DFT results

DFT (r2SCAN) predicts that Nb4AlGeC2 in P-6m2, no. 187 has a real part of the dielectric function at 633 nm of 3.4 and an imaginary dielectric function ε_2(633 nm) of 17.